Computed values

[r²SCAN] orthorhombic La3Os (#62): net magnetic moment μ = 0.00 Bohr magnetons per atom